Computed values

orthorhombic AlTa₃C in Cmcm, interstitial hydrogen
functional: DFT-r2SCAN
remark: in a cell of 20 atoms
interstitial hydrogen binding energy: 0.11 eV
change in cell volume induced by one extra hydrogen atom: 1.4 Å3

MnPd7P2 in I4/mmm, interstitial H
functional: DFT-r2SCAN
interstitial hydrogen binding energy: -0.19 eV
change in cell volume induced by one extra hydrogen atom: 2.6 Å3
Δμ_tot of the cell upon incorporation of a single H atom: 0.10 μ_B

Ca3Pd2 in R-3, interstitial H
functional: BEEF-vdW
interstitial hydrogen binding energy: 0.52 eV
change in cell volume induced by one extra hydrogen atom: -7.4 Å3
Δμ_tot of the cell upon incorporation of a single H atom: 0.00 μ_B

trigonal PtAs in P3̄m1, interstitial hydrogen
functional: DFT-r2SCAN
interstitial hydrogen binding energy: -0.46 eV
change in cell volume induced by one extra hydrogen atom: 4.4 Å3
Δμ_tot of the cell upon incorporation of a single H atom: 0.00 μ_B

orthorhombic NiTiP in Pnma, interstitial hydrogen
functional: DFT-r2SCAN
interstitial hydrogen binding energy: -0.66 eV
change in cell volume induced by one extra hydrogen atom: 1.3 Å3
Δμ_tot of the cell upon incorporation of a single H atom: 0.00 μ_B

tetragonal Ni₄LuP₂ in P4₂/mnm, interstitial hydrogen
functional: DFT-r2SCAN
interstitial hydrogen binding energy: -0.21 eV
change in cell volume induced by one extra hydrogen atom: 3.9 Å3
Δμ_tot of the cell upon incorporation of a single H atom: 0.00 μ_B

tetragonal Zr₃Ge in P4₂/n, interstitial hydrogen
functional: DFT-r2SCAN
interstitial hydrogen binding energy: 1.03 eV
change in cell volume induced by one extra hydrogen atom: 1.9 Å3
Δμ_tot of the cell upon incorporation of a single H atom: 0.46 μ_B

Ti3N2 in R-3c, interstitial H
functional: DFT-r2SCAN
interstitial hydrogen binding energy: 0.61 eV
change in cell volume induced by one extra hydrogen atom: 0.4 Å3
Δμ_tot of the cell upon incorporation of a single H atom: 0.00 μ_B

orthorhombic SnPd₄As in Pnma, interstitial hydrogen
functional: DFT-r2SCAN
interstitial hydrogen binding energy: -0.66 eV
change in cell volume induced by one extra hydrogen atom: 4.2 Å3
Δμ_tot of the cell upon incorporation of a single H atom: 0.00 μ_B

tetragonal YSi₃ in I4/mmm, interstitial hydrogen
functional: DFT-r2SCAN
interstitial hydrogen binding energy: -0.52 eV
change in cell volume induced by one extra hydrogen atom: 5.9 Å3
Δμ_tot of the cell upon incorporation of a single H atom: 0.00 μ_B

IrZn15 in P-6m2, interstitial H
functional: DFT-r2SCAN
interstitial hydrogen binding energy: -0.79 eV
change in cell volume induced by one extra hydrogen atom: 5.5 Å3
Δμ_tot of the cell upon incorporation of a single H atom: 0.00 μ_B

hexagonal V₃SiC₂ in P6₃/mmc, interstitial hydrogen
functional: DFT-r2SCAN
interstitial hydrogen binding energy: -1.05 eV
change in cell volume induced by one extra hydrogen atom: 2.3 Å3
Δμ_tot of the cell upon incorporation of a single H atom: 0.32 μ_B

GaZr4N3 in P63/mmc, interstitial H
functional: DFT-r2SCAN
interstitial hydrogen binding energy: -0.05 eV
change in cell volume induced by one extra hydrogen atom: 0.6 Å3
Δμ_tot of the cell upon incorporation of a single H atom: 0.00 μ_B

triclinic ordered TiGe₀.₁₂₅Si₀.₈₇₅ in P1̄, interstitial hydrogen
functional: DFT-r2SCAN
interstitial hydrogen binding energy: -0.21 eV
change in cell volume induced by one extra hydrogen atom: 1.0 Å3
Δμ_tot of the cell upon incorporation of a single H atom: 0.00 μ_B

hexagonal Al₂CaP₂ in P6₃/mmc, interstitial hydrogen
functional: DFT-r2SCAN
remark: may include the filling of a band
interstitial hydrogen binding energy: -0.84 eV

Hg2ZnTe3 in Cc, interstitial H
functional: r2SCAN+rVV10
interstitial hydrogen binding energy: -1.61 eV
change in cell volume induced by one extra hydrogen atom: 24.2 Å3
Δμ_tot of the cell upon incorporation of a single H atom: 0.00 μ_B

HfZr5C6 in C2/m, interstitial H
functional: DFT-r2SCAN
interstitial hydrogen binding energy: -0.57 eV
change in cell volume induced by one extra hydrogen atom: 2.6 Å3
Δμ_tot of the cell upon incorporation of a single H atom: 0.00 μ_B

Nb2Be3Si in Fmmm, interstitial H
functional: DFT-r2SCAN
interstitial hydrogen binding energy: 0.13 eV
change in cell volume induced by one extra hydrogen atom: 1.0 Å3
Δμ_tot of the cell upon incorporation of a single H atom: 0.00 μ_B

orthorhombic ZnPdCa in Pnma, interstitial hydrogen
functional: DFT-r2SCAN
interstitial hydrogen binding energy: 0.06 eV
change in cell volume induced by one extra hydrogen atom: 3.4 Å3
Δμ_tot of the cell upon incorporation of a single H atom: 0.00 μ_B

tetragonal IrHf₃ in I4̄2m, interstitial hydrogen
functional: DFT-r2SCAN
interstitial hydrogen binding energy: 0.86 eV
change in cell volume induced by one extra hydrogen atom: 2.4 Å3
Δμ_tot of the cell upon incorporation of a single H atom: 0.22 μ_B

monoclinic Zr₆C₃O₂ in C2/m, interstitial hydrogen
functional: DFT-r2SCAN
interstitial hydrogen binding energy: 0.47 eV
change in cell volume induced by one extra hydrogen atom: -0.5 Å3
Δμ_tot of the cell upon incorporation of a single H atom: 0.00 μ_B

tetragonal GaPt₆Ti in P4/mmm, interstitial hydrogen
functional: DFT-r2SCAN
interstitial hydrogen binding energy: -0.69 eV
change in cell volume induced by one extra hydrogen atom: 5.2 Å3
Δμ_tot of the cell upon incorporation of a single H atom: 0.00 μ_B

tetragonal AgPdMg₂ in P4/mmm, interstitial hydrogen
functional: DFT-r2SCAN
interstitial hydrogen binding energy: -0.11 eV
change in cell volume induced by one extra hydrogen atom: 3.9 Å3
Δμ_tot of the cell upon incorporation of a single H atom: 0.00 μ_B

CrB-type ScSi in Cmcm, interstitial hydrogen
functional: DFT-r2SCAN
interstitial hydrogen binding energy: 0.19 eV
change in cell volume induced by one extra hydrogen atom: 0.1 Å3
Δμ_tot of the cell upon incorporation of a single H atom: 0.00 μ_B

NbGeSb in P4/nmm, interstitial H
functional: DFT (LDA)
interstitial hydrogen binding energy: -0.83 eV
change in cell volume induced by one extra hydrogen atom: 3.8 Å3
Δμ_tot of the cell upon incorporation of a single H atom: 0.00 μ_B

cubic Rh₇Mg in Fm3̄m, interstitial hydrogen
functional: DFT-r2SCAN
interstitial hydrogen binding energy: 0.06 eV
change in cell volume induced by one extra hydrogen atom: 2.5 Å3
Δμ_tot of the cell upon incorporation of a single H atom: 0.00 μ_B

orthorhombic InZnBa in Pnma, interstitial hydrogen
functional: DFT-r2SCAN
interstitial hydrogen binding energy: 0.31 eV
change in cell volume induced by one extra hydrogen atom: 7.0 Å3
Δμ_tot of the cell upon incorporation of a single H atom: 0.00 μ_B

hcp Tm in P63/mmc, interstitial H
functional: DFT-r2SCAN
remark: 4f moments left out
interstitial hydrogen binding energy: 1.09 eV
change in cell volume induced by one extra hydrogen atom: 2.3 Å3
Δμ_tot of the cell upon incorporation of a single H atom: -0.75 μ_B

orthorhombic Al₂NiEr in Cmcm, interstitial hydrogen
functional: DFT-r2SCAN
remark: 4f moments left out
interstitial hydrogen binding energy: 0.29 eV
change in cell volume induced by one extra hydrogen atom: 0.7 Å3
Δμ_tot of the cell upon incorporation of a single H atom: 0.00 μ_B

triclinic PdNi₇Si₈ in P1̄, interstitial hydrogen
functional: DFT-PBEsol
interstitial hydrogen binding energy: -0.79 eV
change in cell volume induced by one extra hydrogen atom: 3.1 Å3
Δμ_tot of the cell upon incorporation of a single H atom: 0.00 μ_B

monoclinic Rh₄Si₅ in P2₁/m, interstitial hydrogen
functional: revTPSS
remark: in a cell of 36 atoms
interstitial hydrogen binding energy: -0.80 eV
change in cell volume induced by one extra hydrogen atom: 2.3 Å3

YMgCu10 in R3m, interstitial H
functional: DFT-r2SCAN
interstitial hydrogen binding energy: 0.01 eV
change in cell volume induced by one extra hydrogen atom: 2.7 Å3
Δμ_tot of the cell upon incorporation of a single H atom: 0.00 μ_B